Crystal	Symmetry	Case	Theory	Remark	Result
tetragonal Y3Au2Al	No. 123	Al_Au⁰, supercell size: 24 atoms, reference: pure elements	TM	doubtful: it includes the strain energy of another functional's geometry	formation energy 0.8 eV
orthorhombic CaMgGe	No. 62	(001) surface plane, 8.3 Å slab	MS-B86bl	doubtful: it includes the strain energy of another functional's geometry	surface energy 0.8 J/m²
hexagonal Ta2WMoS8	No. 187	Sb_W, substitution level 1/4	r2SCAN+D3(BJ)	-	lattice constant a 3.288 Å; lattice constant c 24.45 Å; mean distance from the doped site to its 6 nearest neighbours 2.545 Å; change in volume per atom 2.115 %
tetragonal Zr2PtGe2	No. 127	-	r2SCAN+SOC	doubtful: it includes the strain energy of another functional's geometry	formation energy -0.9 eV per atom
hexagonal dinickel germanide (Ni2Ge)	No. 194	Zn_Ge, substitution level 1/12	DFT (LDA)	-	density of states within about 0.4 eV of the Fermi level 0.578 states/eV per atom
tetragonal CoPt8	No. 139	(100) surface plane, 8.2 Å slab	DFT-HSE06	doubtful	work function 5.0 eV
tetragonal ZnGa2Se2S2	No. 111	-	DFT (LDA)	-	volume 21 Å³ per atom
rhombohedral Co2ZnSn4	No. 166	-	DFT-PBEsol	-	bulk modulus 98 GPa
orthorhombic Nb6Mo5Mn	No. 71	(001) surface plane, 6.7 Å slab	DFT-r2SCAN	-	surface energy 2.9 J/m²
trigonal RbK5P2	No. 156	(11-20) surface plane, 5.7 Å slab	HISS	-	theoretical band gap 0.5 eV
WPt6Cu	P4/mmm	Ni substituting for Cu, 1 in 4	DFT-HSE06	doubtful: it includes the strain energy of another functional's geometry	substitution energy -0.2 eV
tetragonal TaIrNiZn	No. 119	(100) surface plane, 5.8 Å slab	DFT-HSE06	-	work function 4.6 eV
Zr5Pb3	P63/mcm	Hf substituting for Zr (8-fold site), 1 in 20	SG4	-	density of states within about 0.4 eV of the Fermi level 0.726 states/eV per atom
Mg5Zn3O8	P2/m	Ga substituting for Mg (site 3 of 3), 1 in 10	DFT-r2SCAN	-	lattice constant a 5.210 Å; lattice constant b 3.010 Å; lattice constant c 9.982 Å; mean distance from the doped site to its 6 nearest neighbours 2.080 Å; change in volume per atom 1.935 %
CsNiF3	R3m	-	PBEsol+DMFT	-	largest lasting moment of a d shell in the paramagnet 1.936 μB; largest instantaneous moment of a d shell 1.952 μB
orthorhombic Sc3InCr2O12	No. 38	-	PET-MAD-S 1.6 (machine-learned potential)	-	bulk modulus 153 GPa
2H-tantalum(IV) sulfide	-	Rh_Ta, substitution level 1/8	DFT (LDA)	doubtful: the cells may differ in a second way, such as a distortion that only some of them made, so their differences needn't come from the stated change	density of states within about 0.4 eV of the Fermi level 0.407 states/eV per atom
tetragonal TaCo3	No. 139	Mo_Ta, 20% Mo substitution	HISS	-	density of states within about 0.4 eV of the Fermi level 0.297 states/eV per atom; spin polarisation near the Fermi level -6.65 %; net spin moment of the cell 20.54 μB; largest spin moment on one atom 1.934 μB
orthorhombic IrPTe	No. 29	(010) surface plane, 12.1 Å slab	DFT-HSE06	-	electron affinity 4.1 eV
TaMo2	P4/mmm	neutral Mo vacancy (next to 10 Mo and 4 Ta), 24-atom cell	DFT (LDA)	-	density of states within about 0.4 eV of the Fermi level 0.701 states/eV per atom
Bi2SSe2	C2/m	Sn substituting for Bi, 1 in 14	DFT-HSE06	-	theoretical widest gap near the Fermi level 0.753 eV; theoretical gap between filled and empty levels 0.000 eV
ZrCuGaSe3	Cmcm	-	PET-OMAD-S (machine-learned potential)	-	formation energy -0.8 eV per atom
IrCo2	C2/m	(001) surface, 5.8 Å film	GAM	-	surface energy 2.4 J/m²
monoclinic Au3Sb2	No. 14	Ag_Au (6-fold site), substitution level 1/18	DFT-r2SCAN	-	density of states within about 0.4 eV of the Fermi level 0.367 states/eV per atom
MgCdZn3Te5	Imm2	(100) surface, 8.8 Å film	HSEsol	-	theoretical smallest direct gap 2.532 eV
hexagonal ZrNiCuAl	No. 187	(11-20) surface plane, 4.1 Å slab	optPBE-vdW	doubtful: it includes the strain energy of another functional's geometry	surface energy 1.8 J/m²
rhombohedral Y8As3Te4S	No. 166	V_Te⁰ (site 1 of 2), supercell size: 32 atoms, reference: pure elements	DFT-PBEsol	-	formation energy 3.6 eV
tetragonal Sc2Mn2CSi2	No. 139	-	DFT-r2SCAN	doubtful	density of states within about 0.4 eV of the Fermi level 0.660 states/eV per atom
Sr3PdCu	-	film with its surfaces parallel to the (010) planes, around 8 Å in thickness, indices relative to the ordered structure's axes, outermost Sr exchanged for Ba	MS-PBEl	-	density of states within about 0.2 eV of the Fermi level 0.757 states/eV per atom
tetragonal gallium niobate (GaNbO4)	No. 109	V_Ga⁰, 36-site supercell	optPBE-vdW	-	net spin moment of the cell 2.982 μB; largest spin moment on one atom 0.580 μB
monoclinic Cd2Zn3SSe4	No. 5	Mg_Zn (next to 1 S and 3 Se), substitution level 1/9	PET-OMAD-S (machine-learned potential)	-	substitution energy -1.1 eV
monoclinic CaPb3Ag4Bi4	No. 8	-	DFT-r2SCAN	-	density of states within about 0.4 eV of the Fermi level 0.233 states/eV per atom